Calculated properties

Within LAK on r²SCAN geometries, an O atom (neighbours In at 2.12 Å (which has 5 O), In at 2.15 Å (6 O), In at 2.21 Å (3 O); 3.06 Å from the defect) at an O vacancy with one H 2.1 Å away (charge -1; as H on metal; the missing O was bonded to 2 In and 2 Zn; the metals nearest to the vacant site are In at 1.4 Å, Zn at 2.2 Å, Zn at 2.6 Å, Zn at 2.7 Å and In at 2.7 Å) in amorphous multicomponent oxide with In, Ga and Zn cations in a mole ratio of 5:1:6 (remark: such values missed their lab check; a learned potential made the glass; the structure isn't a minimum in HSE06; it may ionize in a larger cell; metals trap two of the electrons, and in HSE06 such forms are almost never as stable as charge +1) is found to have a quadrupole coupling C_Q of ¹⁷O of 4.03 MHz and a field-gradient asymmetry η of 0.42.

Within r2SCAN meta-GGA, an interfacial Ge dangling bond (Si₂Ge back-bonds) at SiO₂ on unstrained Si₀.₂₅Ge₀.₇₅(001) (1.4 Å into the Si0.25Ge0.75 from interface 1, total charge 0, reaction: Ge• + NH3 → Ge-NH2 + H) (remark: one path at one site in one model; the released atom ends up bonded, not free; an end point may not be fully relaxed; not checked against measurements) is found to have an energy of the transition state relative to the neutral dangling bond alone and NH3 in the gas of 1.69 eV.

An O atom (bonded to 3 Ga; 3.18 Å from the defect) at an O vacancy (charge 0; the missing O was bonded to 3 Ga; nearest metals Ga at 1.6 Å, Ga at 1.7 Å, Ga at 2.1 Å, Zn at 2.8 Å and Ga at 3.0 Å) in non-crystalline Ga-Zn oxide of metal composition Ga:Zn = 5:1 was studied in r2SCAN meta-GGA (remark: not checked against measurements; a learned potential made the glass; with the core hole its sign may differ), where its initial-state O 1s binding-energy shift (relative to its element's mean in the defect-free film) equals -0.50 eV and its initial-state O 1s binding-energy shift (relative to the same atom without the defect) equals -0.01 eV.

the reaction Rh(acac)(cod)* → Rh(acac)* + cod* on Rh(111) precovered with 5.1 O per nm² (1.57 nm² cell, acac: acetylacetonate, cod: 1,5-cyclooctadiene) was studied in harmonic transition-state theory on optB88-vdW//rev-vdW-DF2 (remark: the same calculation in rev-vdW-DF2 missed its lab check on clean surfaces' barriers; the barrier may be far too high, as the path may not begin at the reactant's lowest pose; only an estimate, as no saddle converged; may be too fast, as any rise to the separated fragments isn't counted), where its log10 of the forward rate constant in s⁻¹ (200 °C) equals -6.1, its log10 of the forward rate constant in s⁻¹ (300 °C) equals -2.6 and its log10 of the forward rate constant in s⁻¹ (400 °C) equals -0.1.

Within LAK on r²SCAN geometries, an O atom (bonded to 3 In and 1 Zn at 2.09 to 2.20 Å) in non-crystalline In-Zn oxide of metal composition In:Zn = 2:1 (defect-free, quenched sample 6) (remark: such values missed their lab check; a learned potential made the glass) is found to have a quadrupole coupling C_Q of ¹⁷O of 2.77 MHz.

Within r²SCAN with half a core hole, an O atom (neighbours Ga at 1.88 Å (which has 4 O), Ga at 1.88 Å (4 O), Zn at 1.95 Å (4 O)) in non-crystalline Ga-Zn oxide of metal composition Ga:Zn = 1:2 (defect-free, quenched sample 5, 1 eV broadening, energy scale calibrated to ZnO's measured peak) (remark: such values missed their lab check; a learned potential made the glass) is found to have an onset of the O K-edge absorption (where the cross-section reaches 0.25 Mb) of 532.60 eV, a centroid of the O K-edge absorption (over 528 to 548 eV) of 539.17 eV, a peak energy of the O K-edge absorption (1st of 3 peaks) of 535.3 eV, a peak energy of the O K-edge absorption (2nd of 3 peaks) of 538.7 eV and a peak energy of the O K-edge absorption (3rd of 3 peaks) of 542.1 eV.

Within PBEsol ΔSCF on r²SCAN+rVV10 geometries, an O atom (in O2Ru; bonded to Ru) of reacted RuO4 (split into ClO2Ru (with Cl from the slab, on Si) and 2 × O (on Si)) on (111) face of silicon whose topmost atoms each carry a single chlorine atom (coverage 0.87 per nm²) (remark: its lab check passed, but had no case like this; other products may be lower; less sure, as electrons probably drifted into a level that the hole pulls down) is found to have a core-level O 1s binding energy (from the vacuum level of the adsorbate-free surface, calibrated to one measured line) of 537.10 eV.

Within HSE06 hybrid DFT, a pair made of an Ag atom occupying a Zn lattice site and a S atom occupying an O lattice site (Ag_Zn–S_O) in zincite (ZnO) (in its lowest form at each charge) (remark: its two charges lie on unlike sites or axes; not checked against measurements) is found to have a transition level above valence band (+3/0) of 0.77 eV, a pressure coefficient of the transition level's height above the valence band (+3/0) of -25 meV/GPa and a pressure coefficient of the transition level's depth below the conduction band (+3/0) of 41 meV/GPa.

the gas-phase protonolysis TS for TiBr₂Cl₂ + HCl → TiBrCl₃ + HBr (singlet path) was studied in ωB97X-D3(BJ), where its Ti-Br distance (breaking bond) equals 2.64 Å, its Ti-Br Mayer bond order (breaking bond) equals 0.65, its H-Cl distance (breaking bond) equals 1.54 Å, its H-Cl Mayer bond order (breaking bond) equals 0.46, its Ti-Cl distance (forming bond) equals 2.43 Å and its Ti-Cl Mayer bond order (forming bond) equals 0.68.

the fourth transition state in the aqueous cleavage of the Si-N bond of Si(NHSiH3)2F-NHSiH3 (a cluster model of silicon nitride) by water (helped by acetic acid) (3 further explicit waters, etchant at 1 mol/L, associative path; at this point: Si-N breaks) was studied in ωB97M-V/SMD//B3LYP-D4, where its Si-N Wiberg bond order (bond to the leaving group) equals 0.12, its intrinsic atomic orbital charge on the central Si equals 1.86 e and its intrinsic atomic orbital charge on the leaving N equals -1.00 e.

As-on-Al substitution close to the Al₂O₃/In₀.₅Ga₀.₅As(001) interface, In₀.₅Ga₀.₅As cation-terminated (3.2 Å into the amorphous Al2O3 from interface 1, the upper cation-terminated (001) face of In0.5Ga0.5As against Al2O3, at a site bonded to 4 O) was studied in HISS (remark: one site in one model; shallow levels aren't counted), where its stable charge with the Fermi level at the VBM of In0.5Ga0.5As equals 2 e and its stable charge with the Fermi level at the CBM of In0.5Ga0.5As equals 0.00 e.

An O atom (bonded to 3 Ga and 1 Zn at 1.88 to 2.18 Å) in non-crystalline Ga-Zn oxide of metal composition Ga:Zn = 1:1 (defect-free, quenched sample 6) was studied in LAK on r²SCAN geometries (remark: such values missed their lab check; a learned potential made the glass), where its quadrupole coupling C_Q of ¹⁷O equals 3.44 MHz.

the reaction N2H4* → 2 NH2* on Ir(111) precovered with 1.9 (EtCp) per nm² (1.61 nm² cell) was studied in r²SCAN+rVV10//rev-vdW-DF2 (remark: the same calculation in rev-vdW-DF2 missed its lab check on clean surfaces' barriers; the clean surface's cell may differ in width), where its energy of the transition state less that on the clean surface, both relative to the gas equals 0.61 eV.

A Ti vacancy (in the electrode's outer plane; nearest its centre are C at 2.1 Å, Al at 2.4 Å and Al at 2.6 Å) in a stack of Ti₃AlC(001)/m-HfO₂(001)/Ti₃AlC(001) stack was studied in PBEsol on r²SCAN geometries (remark: atoms' shifts narrowly missed their lab check; one small model of the interface; atoms move off their sites; the stack's own moments are left out), where its initial-state C 1s binding-energy shift caused by the defect (one atom 2.1 Å from the defect's centre) equals -0.15 eV, its initial-state Al 2p binding-energy shift caused by the defect (one atom 2.4 Å from the defect's centre) equals 0.31 eV, its initial-state Al 2p binding-energy shift caused by the defect (one atom 2.6 Å from the defect's centre) equals 0.02 eV, its initial-state O 1s binding-energy shift caused by the defect (one atom 2.7 Å from the defect's centre) equals 0.14 eV, its initial-state Al 2p binding-energy shift caused by the defect (one atom 2.7 Å from the defect's centre) equals 0.53 eV and its initial-state Ti 2p binding-energy shift caused by the defect (mean over 3 atoms 2.9 Å from the defect's centre) equals -0.05 eV.

the ligand detachment step from RuO(chd)* to chd* + RuO* at the Ru(0001) surface (chd: 1,3-cyclohexadiene) was studied in harmonic transition-state theory on RPBE//rev-vdW-DF2 (remark: an adsorbate's ring lies on the surface, and has nearly left its metal; the barrier may be too low, as DFT didn't follow the whole path), where its log10 of the forward rate constant in s⁻¹ (200 °C) equals 2.3, its log10 of the forward rate constant in s⁻¹ (300 °C) equals 4.2 and its log10 of the forward rate constant in s⁻¹ (400 °C) equals 5.5.

A Ga atom (bonded to 6 O; to 5 O without the defect; 2.57 Å from the defect) at an O vacancy (charge +2; the missing O was bonded to 1 In and 2 Ga; nearest metals In at 1.9 Å, Ga at 2.0 Å, Ga at 2.6 Å, Ga at 2.7 Å and In at 3.3 Å) in non-crystalline In-Ga oxide of metal composition In:Ga = 1:5 was studied in r2SCAN meta-GGA (remark: not checked against measurements; a learned potential made the glass; includes a lasting rearrangement of the glass; without the cell's charged background, about 0.2 eV higher per unit of positive charge; with the core hole its sign may differ), where its initial-state Ga 1s binding-energy shift (relative to its element's mean in the defect-free film) equals 0.16 eV and its initial-state Ga 1s binding-energy shift (relative to the same atom without the defect) equals 0.02 eV.

Within HSE06 hybrid DFT, a pair made of an Al atom occupying a Si lattice site and an O-on-N antisite (Al_Si–O_N) in Si₂N₂O in Cmc2₁, orthorhombic (charge -1, spin 1/2, about C1 symmetry) (remark: this charge is never the stable one) is found to have a net spin on all the Al atoms of 0.00 electrons, a net spin on all the N atoms of 0.21 electrons, a net spin on all the O atoms of 0.14 electrons and a net spin on all the Si atoms of 0.65 electrons.

An N atom (in C6H17N2Si; bonded to 2 C and Si, and to Si of the surface; N-C 1.50 Å, N-Si 2.06 Å, N-surface Si 1.81 Å) of reacted SiMe2(NMe2)2 (split into C6H17N2Si (on N and Si) and H (on N)) on bare (0001) face of beta-Si₃N₄ (coverage 0.67 per nm²) was studied in r²SCAN ΔSCF on r²SCAN+rVV10 geometries (remark: not checked against measurements; the surface is metastable, as it has a lower form; other products may be lower), where its core-level N 1s binding-energy shift (relative to N bonded to 2 C and Si in gaseous SiMe2(NMe2)2) equals 2.12 eV, its initial-state part of the N 1s shift (relative to N bonded to 2 C and Si in gaseous SiMe2(NMe2)2) equals 3.61 eV and its final-state (screening) part of the N 1s shift (relative to N bonded to 2 C and Si in gaseous SiMe2(NMe2)2) equals -1.49 eV.

An O atom (bonded to 2 Ga and 1 Zn; 2.55 Å from the defect) at an O vacancy with one H 2.5 Å away (charge -1; as H on metal; the missing O was bonded to 1 Ga and 3 Zn; the metals nearest to the vacant site are Ga at 1.6 Å, Zn at 1.6 Å, Zn at 1.7 Å, Zn at 2.5 Å and Ga at 3.2 Å) in amorphous Ga-Zn oxide (Ga:Zn = 1:5) was studied in HSE06 on r²SCAN geometries (remark: such values missed their lab check; a learned potential made the glass; metals trap two of the electrons, and in HSE06 such forms are almost never as stable as charge +1), where its quadrupole coupling C_Q of ¹⁷O equals 5.56 MHz.

An O atom (bonded to 1 Si at 1.60 Å and 1 Ga at 1.84 Å with an angle of 129°; 2.9 Å from the defect's centre; 1.0 Å into the amorphous SiO2 from the interface) at an N vacancy (charge -1; 0.6 Å into the GaN from the interface) in a stack of SiO2 on GaN(1-100) was studied in HSE06 ΔSCF (remark: atoms' shifts narrowly missed their lab check; one small model of the interface), where its core-level O 1s binding-energy shift (relative to the same atom without the defect) equals -0.74 eV.

La diffusion by exchange with a vacancy in MoN in Pnma, orthorhombic (on Mo's site, paired with a vacancy of Mo, axes b < c < a) was studied in optB86b-vdW on r²SCAN geometries (remark: the same calculation in r2SCAN missed its lab check; the perfect host can distort, which makes this less sure; a structure wasn't relaxed in its final electronic state), where its activation energy of diffusion at a fixed vacancy concentration equals 2.02 eV.

Within r²SCAN+rVV10, the etch step (*Ge)GeF3 + H2O(g) → *GeH + GeF3(OH)(g) (H2O breaking the last Ge-Ge back bond; once the site has reacted with 2 F2) on F-covered Ge(111) with one adatom bound to each topmost Ge (1.25 nm² cell) (remark: an adsorbed atom starts beneath the surface; may include the relief of strain in an etched pit; other bonds change too) is found to have a length of the new Ge-H bond in the product of 1.52 Å.

a shorted parallel-plate capacitor made of (0001)-oriented WZ Al₀.₆₇Sc₀.₃₃N and (111)-oriented, titanium-terminated TiN electrodes (8 cation planes thick, ordered alloy with zigzag chains of the rarer cation, rock-salt TiN strained to fit the film, single domain, with 1/3 F added for each outermost cation at its top interface, polarized toward the top interface) was studied in r²SCAN+rVV10 (remark: not checked against measurements; the electrode is strained by up to 5.6%), where its shift of the top interface's electron barrier from the stoichiometric interface's equals -0.50 eV.

A Tc atom occupying a Ge lattice site (Tc_Ge) in rutile GeO₂ (charge +1, spin 1, about C2h symmetry, nucleus: Tc with 6 O at 1.91 to 1.94 Å, part of the defect and with the most spin) was studied in HSE06 hybrid DFT (remark: not checked against measurements; the ground state is unsure), where its quadrupole coupling eQVzz/h of ⁹⁹Tc equals 57.2 MHz and its field-gradient asymmetry η equals 0.50.

Within r2SCAN meta-GGA, an O atom (bonded to 3 Ga; 2.42 Å from the defect) at an O vacancy (charge +2; the missing O was bonded to 3 Ga; nearest metals Ga at 2.1 Å, Ga at 2.1 Å, Ga at 2.2 Å, Ga at 3.1 Å and Ga at 3.1 Å) in amorphous Ga₂O₃ (a-Ga₂O₃) (remark: not checked against measurements; a learned potential made the glass; without the cell's charged background, about 0.2 eV higher per unit of positive charge; with the core hole its sign may differ) is found to have an initial-state O 1s binding-energy shift (relative to its element's mean in the defect-free film) of 0.05 eV and an initial-state O 1s binding-energy shift (relative to the same atom without the defect) of 0.51 eV.

tin at the coincidence-lattice interface between the (110) face of Mo and the (0001) face of Ru (most stable site, one solute atom per 1.05 nm², matched at 15:16 surface cells, rotated by 24.7°, Ru strained by 3% and 0.9%) was studied in r2SCAN meta-GGA (remark: an idealized interface, with no sites tried inside the Ru), where its shortest Sn-Ru distance from the solute equals 2.55 Å, its shortest Sn-Mo distance from the solute equals 2.73 Å, its Bader charge of the Sn solute equals -0.05 e and its Voronoi volume of the Sn solute equals 17.0 Å³.

Bi-substituted SrHfO₃ perovskite (2 Bi replacing Sr, 1 Sr vacancy, 8-f.u. cell) (lowest arrangement found, stress-free, space group Pm, pseudocubic axes a ≤ b ≤ c, single domain at 0 K and fixed strain) was studied in r²SCAN+rVV10 with PBEsol's Born charges and ε∞ (remark: this method missed its lab check; the cell is polar, so this may be a frozen ferroelectric's response), where its mean static permittivity equals 33.7, its static permittivity along a equals 40.3, its static permittivity along b equals 25.8 and its static permittivity along c equals 35.1.

subsurface interstitial F under the Ti(0001) surface (1.9 F atoms/nm², most stable site up to 2.15 Å deep) was studied in BEEF-vdW on rescaled rev-vdW-DF2 geometries (remark: the same calculation in rev-vdW-DF2 missed its lab check on pure metals; magnetic, but relaxed without spin), where its absorption energy (F taken from gaseous HF minus ½ H2, negative if exothermic) equals -0.19 eV and its energy relative to F on the surface equals 2.68 eV.

Within r²SCAN on r²SCAN+rVV10 geometries, an isolated slab with 5 metal-atom layers built from bulk antipolar Pbca HfO₂ in the (211) orientation (indexed on a 10.0 × 5.2 × 5.0 Å cell, with 4 × (O replaced by NH) on each face per 89 Å² cell) (remark: not checked against measurements; sensitive to the arrangement of H) is found to have a magnitude of the difference between its faces' vacuum levels of 0.00 eV.

CO-precovered (7.8 nm⁻²), Si-terminated NiSi₂(111) with adsorbed SiH₂Cl (1.15 nm² cell) was studied in rev-vdW-DF2 (remark: the surface itself rearranges; the layer rearranges into a lower form than its reference; the layer has a lower arrangement that the search missed; the layer is metastable), where its shortest bond from adsorbate Si to surface Si equals 2.33 Å, its Si-H bond length within the adsorbate equals 1.49 Å and its Si-Cl bond length within the adsorbate equals 2.08 Å.

Within HSE06 hybrid DFT, an Y atom occupying a Ti lattice site (Y_Ti) in anatase TiO₂ (charge 0, spin 1/2, about C2v symmetry, nucleus: Y with 6 O at 2.12 to 2.33 Å, part of the defect, 2.33 Å from the atom with the most spin) (remark: a lower, rearranged state exists; the isotropic part lacks core polarization) is found to have an isotropic ⁸⁹Y hyperfine coupling a of 4.67 MHz and an axial ⁸⁹Y hyperfine coupling b (A∥ = a + 2b) of -0.53 MHz.

Within rev-vdW-DF2, atomic Si adsorbed on Ru/Si-terminated CsCl-type RuSi(110) precovered with 14.4 Si per nm² (0.97 nm² cell) (remark: the surface itself rearranges; an adsorbed state may be short-lived) is found to have a net Bader charge on the adsorbate of 0.31 e, a work function change on adsorption of 0.26 eV and a highest harmonic wavenumber of the adsorbate of 313 cm-1.